Calculations on RbTaN2 [Pna21, #33] with r2SCAN yield an ion-clamped dielectric constant (r²SCAN) of 5.27.

Calculations on VNiSi [P4/nmm, #129] with r2SCAN yield a magnetization M of 0.00 μB per atom.

Calculations on HfTi5C3 [C2/m, #12] with r2SCAN yield a magnetization M of 0.00 μB per atom.

Calculations on the (011) facet of TiTa2CO2 [Amm2, #38] with r2SCAN yield a surface energy σ of 1.71 J/m².

Calculations on AgNiF6 [P-1] with r2SCAN+U+rVV10 yield a formation energy of -1.47 eV/atom.

Calculations on HgXe35 [P-6m2] with rev-vdW-DF2 yield a cell volume per atom of 59.5 Å³ per atom.

With r2SCAN, we obtain for BeTiN2 [P63mc, #186] a bulk modulus B0 of 238 GPa.

Calculations on LiB6C [Cmce, #64] with HSE06 yield a calculated Eg (direct) of 3.31 eV.